According to r2SCAN+rVV10, rhombohedral NiSnS2Br2 (R-3m) (remark: the magnetic order is undecided) has a net magnetization of 0.33 μ_B/atom.
According to DFT (r2SCAN), Nb3SbS6 (Cm) has a net magnetization of 0.00 μ_B/atom.
At the DFT (r2SCAN) level, trigonal KPtC3Sb (P-3m1) shows a net magnetization of 0.00 μ_B/atom.
According to DFT (r2SCAN), SrBrO2(ClO2) (Cm) has a net magnetization of 0.00 μ_B/atom.
At the hybrid DFT (HSE06) level, orthorhombic PbTiO3 (lead titanium oxide) (Amm2) shows a net magnetization of 0.00 μ_B/atom.
According to DFT (r2SCAN), rhombohedral ytterbium zirconium oxide (YbZrO3) (R3c) has a net magnetization of 0.00 μ_B/atom.
At the DFT (PBEsol) level, trigonal platinum beryllium silicide (Pt2Be2Si) (P-3m1) shows a net magnetization of 0.00 μ_B/atom.
At the r2SCAN+D4 level, monoclinic YBi2O3Cl3 (P21/m) shows a net magnetization of 0.00 μ_B/atom.
At the DFT (r2SCAN) level, tetragonal VH (vanadium monohydride) (I-4m2) shows a net magnetization of 0.00 μ_B/atom.
According to DFT (r2SCAN), nevskite (bismuth monoselenide) (P-3m1) has a net magnetization of 0.00 μ_B/atom.
According to DFT (r2SCAN), hexagonal Th3BeSi3H2 (P-62m) has a net magnetization of 0.00 μ_B/atom.
At the DFT (r2SCAN) level, trigonal Ca2OF2 (P-3m1) shows a net magnetization of 0.00 μ_B/atom.
According to r2SCAN+rVV10, rhombohedral AgVO3 (silver vanadium trioxide) (R3c) has a net magnetization of 0.00 μ_B/atom.
According to DFT (r2SCAN), monoclinic K2PdF4 (potassium tetrafluoropalladate(II)) (C2/m) has a net magnetization of 0.00 μ_B/atom.
At the DFT (PBEsol) level, hexagonal Sc2MoC2N (P63/mmc) shows a net magnetization of 0.00 μ_B/atom.
According to DFT (r2SCAN), rhombohedral vanadium molybdenum carbide (VMo3C4) (R3m) has a net magnetization of 0.07 μ_B/atom.
According to DFT (r2SCAN), NaLiTl (Cmcm) has a net magnetization of 0.00 μ_B/atom.
According to DFT (r2SCAN), tetragonal Pt4Se3Br2 (I-4m2) has a net magnetization of 0.00 μ_B/atom.
At the DFT (PBEsol) level, hexagonal intermetallic CaNiCu4 (P-6m2) shows a net magnetization of 0.00 μ_B/atom.
According to DFT (r2SCAN), monoclinic nickel platinum phosphide (NiPtP4) (P21/c) has a net magnetization of 0.00 μ_B/atom.
At the DFT (LDA) level, rhombohedral SrZnOTe (R3m) shows a net magnetization of 0.00 μ_B/atom.
At the DFT (r2SCAN) level, trigonal Pd3P2S8 (palladium thiophosphate) (P-3m1) shows a net magnetization of 0.00 μ_B/atom.
At the DFT (r2SCAN) level, tetragonal strontium technetium phosphide (SrTc2P2) (I4/mmm) shows a net magnetization of 0.17 μ_B/atom.
According to DFT (PBE), MAX-phase Hf2SnN has a net magnetization of 0.00 μ_B/atom.
According to r2SCAN+rVV10, PdBi (P63/mmc) has a net magnetization of 0.00 μ_B/atom.
At the DFT (r2SCAN) level, tetragonal intermetallic Na2AgCd5 (I4/mmm) shows a net magnetization of 0.00 μ_B/atom.
At the DFT (r2SCAN) level, triclinic sodium zinc rhenium nitride (NaZn2ReN4) (P-1) shows a net magnetization of 0.00 μ_B/atom.
At the r2SCAN+rVV10 level, hexagonal barium chloride (BaCl3) (P63/mmc) (remark: the magnetic order is undecided) shows a net magnetization of 0.25 μ_B/atom.
According to DFT (r2SCAN), trigonal lithium magnesium copper antimonide (Li7Mg4Cu7Sb2) (P-3m1) has a net magnetization of 0.00 μ_B/atom.
At the DFT (r2SCAN) level, trigonal AgReO4 (silver(I) perrhenate) (P3121) shows a net magnetization of 0.00 μ_B/atom.
According to r2SCAN+rVV10, MoSi2-type TaNi2 has a net magnetization of 0.00 μ_B/atom.
At the DFT (r2SCAN) level, K3TlF6 (Pn-3) shows a net magnetization of 0.00 μ_B/atom.